Computed values

We ran r2SCAN+rVV10 on a neutral tellurium vacancy (site 4 of 9) in InSb5Te9 (P3m1) (supercell of 45 atoms) and found that its average outward breathing displacement of the defect's nearest neighbours is -0.140 angstrom and its maximum atomic displacement in the host lattice is 0.170 angstrom.
When a neutral nickel vacancy in Ir9NiTi2 (P4/mmm) (supercell of 48 atoms) is calculated with DFT-r2SCAN, the average outward breathing displacement of the defect's nearest neighbours is -0.015 angstrom and the maximum atomic displacement in the host lattice is 0.032 angstrom.
We ran DFT-r2SCAN on a neutral cadmium-on-zinc antisite in CdO8Sn2Zn3 (R-3m) (supercell of 28 atoms) and found that its average outward breathing displacement of the defect's nearest neighbours is 0.118 angstrom and its maximum atomic displacement in the host lattice is 0.142 angstrom.
When a neutral phosphorus vacancy (site 1 of 2) in AsGa3PSb (P1) (supercell of 24 atoms) is calculated with DFT-r2SCAN, the average outward breathing displacement of the defect's nearest neighbours is -0.139 angstrom and the maximum atomic displacement in the host lattice is 0.719 angstrom.
We ran r2SCAN+D3(BJ) on a neutral gallium vacancy (site 2 of 4) in Ga2In2SSe3 (P3m1) (supercell of 48 atoms) and found that its average outward breathing displacement of the defect's nearest neighbours is -0.568 angstrom and its maximum atomic displacement in the host lattice is 1.106 angstrom.
When a neutral carbon vacancy (next to 6 Ti) in Al2C4TaTi5 (P-3m1) (supercell of 48 atoms) is calculated with DFT-r2SCAN, the average outward breathing displacement of the defect's nearest neighbours is 0.074 angstrom and the maximum atomic displacement in the host lattice is 0.077 angstrom.
We ran DFT-r2SCAN on a neutral Sn-on-Si antisite (site 2 of 4) in SnSi7Ge8 (Amm2) (32-atom cell) and found that its average outward breathing displacement of the defect's nearest neighbours is 0.153 angstrom and its maximum atomic displacement in the host lattice is 0.159 angstrom.
When a neutral Hf vacancy (site 5 of 5) in TiHf5NbC7 (Cm) (42-atom cell) is calculated with DFT-r2SCAN, the average outward breathing displacement of the defect's nearest neighbours is 0.116 angstrom and the maximum atomic displacement in the host lattice is 0.118 angstrom.
We ran DFT-PBEsol on a neutral cadmium vacancy (site 1 of 4) in Cd4SeTe3 (Pc) (supercell of 32 atoms) and found that its average outward breathing displacement of the defect's nearest neighbours is -0.186 angstrom and its maximum atomic displacement in the host lattice is 0.327 angstrom.
We ran DFT-r2SCAN on a neutral S vacancy (3-fold site) in Ti4PdS8 (I-4m2) (26-atom cell) and found that its average outward breathing displacement of the defect's nearest neighbours is 0.357 angstrom and its maximum atomic displacement in the host lattice is 0.399 angstrom.
When a neutral bismuth-on-silver antisite (site 2 of 3) in Ag3Bi8Ca4 (P-4m2) (supercell of 30 atoms) is calculated with DFT-PBEsol (remark: doubtful: the result may have an error that comes from the set-up or the analysis), the average outward breathing displacement of the defect's nearest neighbours is 0.091 angstrom.
We ran DFT-r2SCAN on a neutral zinc-on-scandium antisite in RhSc2Zn (Fm-3m) (supercell of 32 atoms) and found that its average outward breathing displacement of the defect's nearest neighbours is -0.051 angstrom and its maximum atomic displacement in the host lattice is 0.131 angstrom.
When a neutral gallium vacancy (9-fold site) in Ga3Lu5O (Fmmm) (supercell of 36 atoms) is calculated with DFT-r2SCAN, the average outward breathing displacement of the defect's nearest neighbours is 0.018 angstrom and the maximum atomic displacement in the host lattice is 0.073 angstrom.
When a neutral tin vacancy (site 4 of 8) in Ge7SiSn8 (P3m1) (supercell of 48 atoms) is calculated with DFT-r2SCAN, the average outward breathing displacement of the defect's nearest neighbours is -0.584 angstrom and the maximum atomic displacement in the host lattice is 0.614 angstrom.
We ran DFT-r2SCAN on a neutral Au vacancy in Sr2AuIn3 (Cm) (24-atom cell) and found that its average outward breathing displacement of the defect's nearest neighbours is 0.076 angstrom and its maximum atomic displacement in the host lattice is 0.163 angstrom.
We ran DFT-r2SCAN on a neutral zirconium vacancy (site 4 of 4) in HfN6TiZr4 (Pm) (supercell of 24 atoms) and found that its average outward breathing displacement of the defect's nearest neighbours is 0.080 angstrom and its maximum atomic displacement in the host lattice is 0.104 angstrom.
When a neutral silicon vacancy (site 4 of 6) in Ge7Si6Sn (Cm) (supercell of 42 atoms) is calculated with DFT-r2SCAN, the average outward breathing displacement of the defect's nearest neighbours is -0.245 angstrom and the maximum atomic displacement in the host lattice is 0.509 angstrom.
When a neutral magnesium-on-gallium antisite (9-fold site) in BaGa4Mg6 (P-6m2) (supercell of 33 atoms) is calculated with DFT-r2SCAN, the average outward breathing displacement of the defect's nearest neighbours is 0.089 angstrom and the maximum atomic displacement in the host lattice is 0.100 angstrom.
When a neutral titanium-on-aluminum antisite (next to 8 Al and 4 Nb) in Al10Nb3Ti3 (Cmmm) (supercell of 32 atoms) is calculated with DFT-r2SCAN, the average outward breathing displacement of the defect's nearest neighbours is 0.004 angstrom and the maximum atomic displacement in the host lattice is 0.054 angstrom.
When a neutral titanium vacancy in CoTi (Pnma) (supercell of 32 atoms) is calculated with DFT-r2SCAN, the average outward breathing displacement of the defect's nearest neighbours is -0.225 angstrom and the maximum atomic displacement in the host lattice is 0.890 angstrom.
When a neutral Al vacancy (8-fold site) in Ru3CoAl4 (P4/mmm) (32-atom cell) is calculated with DFT-r2SCAN, the average outward breathing displacement of the defect's nearest neighbours is -0.069 angstrom and the maximum atomic displacement in the host lattice is 0.098 angstrom.
We ran DFT-r2SCAN on a neutral gallium vacancy (next to 1 Au, 6 Ga and 7 Ru) in AuGa6Ru5 (Immm) (supercell of 24 atoms) (remark: doubtful: the result may have an error that comes from the set-up or the analysis) and found that its average outward breathing displacement of the defect's nearest neighbours is -0.015 angstrom.
We ran DFT-r2SCAN on a neutral Rh vacancy in Ir2Rh (P4/mmm) (54-atom cell) and found that its average outward breathing displacement of the defect's nearest neighbours is -0.041 angstrom and its maximum atomic displacement in the host lattice is 0.050 angstrom.
We ran DFT-r2SCAN on a neutral arsenic vacancy (site 2 of 5) in As5Ga4In (Cm) (supercell of 30 atoms) and found that its average outward breathing displacement of the defect's nearest neighbours is -0.220 angstrom and its maximum atomic displacement in the host lattice is 0.408 angstrom.